When a regular Si-O bond near the interface of orthorhombic Hf0.5Zr0.5O2(100) on amorphous SiO2 (0.1 Å into the amorphous SiO2 from interface 2, total charge 0, reaction: among the atoms of Si-O + H2, a step that breaks Si-O and H-H and forms Zr-O, Si-H and O-H) is calculated with RPBE (remark: one path at one site in one model; a more direct path may be much lower; not checked against measurements), the apparent activation energy relative to the separated neutral site and gas-phase H2 is 2.90 eV.

We ran RPBE on an O vacancy near the interface of amorphous SiO2 on β-Ga2O3(-201) (1.7 Å into the β-Ga2O3 from interface 1, total charge 0, reaction: the O vacancy + H2 → 2 H on its cations) (remark: one path at one site in one model; not checked against measurements) and found that its apparent activation energy relative to the separated neutral site and gas-phase H2 is 2.66 eV and its final-state energy on the reaction path, measured from the unreacted neutral site and isolated H2 is 1.02 eV.

When an O vacancy near the interface of amorphous HfO2 on monolayer WSe2 (6.3 Å into the amorphous HfO2 from interface 1, total charge 0, reaction: among the atoms of the O vacancy + H2, a step that breaks Hf-O, Hf-O, Hf-O and Hf-H and forms Hf-H and Hf-O) is calculated with RPBE (remark: one path at one site in one model; a more direct path may be much lower; the H2 is bound to the site; a doubtful saddle; no saddle lies above both ends; more than one step, with one saddle converged; not checked against measurements), the apparent activation energy relative to the separated neutral site and gas-phase H2 is 0.71 eV.